Simulation summary

[r2SCAN meta-GGA] Rh2AuBe3 in P4/mmm, tetragonal: imaginary part of the interband dielectric function at 0.5 eV = 25, imaginary part of the interband dielectric function at 0.75 eV = 46, imaginary part of the interband dielectric function at 1 eV = 38, imaginary part of the interband dielectric function at 1.25 eV = 21, imaginary part of the interband dielectric function at 1.5 eV = 16, imaginary part of the interband dielectric function at 2 eV = 18
[r2SCAN meta-GGA] WPt in Amm2, orthorhombic: imaginary part of the interband dielectric function at 0.5 eV = 80, imaginary part of the interband dielectric function at 0.75 eV = 60, imaginary part of the interband dielectric function at 1 eV = 54, imaginary part of the interband dielectric function at 1.25 eV = 41, imaginary part of the interband dielectric function at 1.5 eV = 38, imaginary part of the interband dielectric function at 2 eV = 34
[r2SCAN+rVV10] ZnBi in P63/mmc: average Bader volume of Zn = 16.6 Å^3, average Bader volume of Bi = 31.4 Å^3
[r2SCAN meta-GGA] ScZr2B6 in P6/mmm: shear modulus μ = 232 GPa, Young's modulus E = 520 GPa, Poisson ratio = 0.12, density ρ = 5.29 g/cm3, bulk modulus = 227 GPa, AU = 0.10
[r2SCAN meta-GGA] Ca3YIn4 in P4/mmm, tetragonal: incompressibility = 42 GPa
[HSE06 hybrid DFT] PuSeF in P2_1/m, monoclinic: calculated E_gap = 1.86 eV
[r2SCAN+U] NaPb2MnF11 in C2/m: magnetization M = 0.00 μB per atom
[r2SCAN meta-GGA] Ca2Pd2Al in Immm, orthorhombic (remark: metallic, and in good metals electrons carry most of the heat): bulk/shear modulus ratio = 2.21, P-wave velocity VP = 4.67 km/s, transverse speed of sound = 2.48 km/s, vm = 2.77 km/s, characteristic Debye temperature Θ = 296 K, κ_min = 0.69 W/(m K)
[r2SCAN meta-GGA] Sc2TiAl3 in P63/mmc: average volume per atom = 18.9 Å³ per atom
[r2SCAN meta-GGA] Ca2CuSn in P4/mmm, tetragonal: plasma frequency = 5.42 eV, √⟨v_F²⟩ = 8.09 ×10⁵ m/s, bulk resistivity × electron mean free path = 14.7 ×10⁻¹⁶ Ω m², lowest free-carrier plasma energy = 3.19 eV, highest plasma frequency ωp in any direction = 6.24 eV, product of resistivity and electron mean free path along the most favourable axis = 11.0 ×10⁻¹⁶ Ω m²
[r2SCAN+U+rVV10] TiBr3 in P-1, triclinic: shear modulus μ = 10.7 GPa, Young's modulus E = 26.5 GPa, Poisson ratio = 0.24, density ρ = 4.17 g/cm3, bulk modulus = 16.2 GPa, AU = 1.5; vs experimental value: TiBr3 (rhombohedral, R-3): density 4.24 g/cm³ (X-ray diffraction)
[r2SCAN meta-GGA] Ca12Ni6Ga in Im-3, cubic: DOS at the Fermi level = 0.49 per eV per atom
[r2SCAN meta-GGA] LaCu2ZnGa in I-4m2: lightness in the CIE L*a*b* color space = 83, colour parameter a* = 2, b* (CIELAB color) = 8, C* value in CIELAB color space = 8
[r2SCAN meta-GGA] YScAg2 in P4/mmm, tetragonal: average Y Bader charge = 1.58 e, average Sc Bader charge = 1.54 e, average Ag Bader charge = -1.56 e
[r2SCAN meta-GGA] Sc8Fe2Ag in Imm2, orthorhombic: Fermi-level DOS projected onto Sc 3d orbitals (per eV per Sc atom) = 0.69, Fermi-level DOS projected onto Fe 3d orbitals (per eV per Fe atom) = 0.44, Fermi-level DOS projected onto Ag 4d orbitals (per eV per Ag atom) = 0.033
[r2SCAN+rVV10] Ba2Au2P in C2/m, monoclinic: absorption cross section per particle volume (C_abs/V) for a small sphere immersed in water, 400 to 700 nm = 16 μm²/μm³, absorption cross section per particle volume (C_abs/V) for a small sphere immersed in water, 700 to 1350 nm = 4.9 μm²/μm³
[r2SCAN meta-GGA] ZnScF5 in C2/c, monoclinic: CB effective mass me* at 6° from the a* direction = 0.74 m_0, effective mass of electrons along the crystallographic b axis = 0.83 m_0, effective electron mass at 6° to the c direction = 0.84 m_0
[r2SCAN meta-GGA] Y4GeCBi in Cmcm, orthorhombic: imaginary part of the interband dielectric function at 3 eV = 12, imaginary part of the interband dielectric function at 5 eV = 9.1
[r2SCAN meta-GGA] Nb12ZnAl3 in Pmmm, orthorhombic: real part of the relative permittivity at 633 nm = -4.0, ε2 at 633 nm = 28
[r2SCAN meta-GGA] Ca5PdAu2 in Pbam, orthorhombic: average volume per atom = 27.7 Å³ per atom
[r2SCAN meta-GGA] NaCaAs in Pnma, orthorhombic: splitting of the top two valence bands = 0.00 eV
[r2SCAN meta-GGA] V2W3 in P-1, triclinic: incompressibility = 270 GPa
[r2SCAN meta-GGA] V2Ir9Zn in P4/mmm: Fermi-level DOS including spin-orbit effects = 0.76 per eV per atom, spin-orbit-corrected cohesive energy E_coh = 6.06 eV per atom
[r2SCAN meta-GGA] Ag6Au5In in Immm, orthorhombic: number of electrons in occupied 4d states per Ag atom = 9.9, DOS-weighted average of E − EF over occupied Ag 4d states = -4.79 eV, number of electrons in occupied 5d states per Au atom = 9.8, DOS-weighted average of E − EF over occupied Au 5d states = -4.41 eV, number of electrons in occupied 5s states per In atom = 1.4, DOS-weighted average of E − EF over occupied In 5s states = -6.09 eV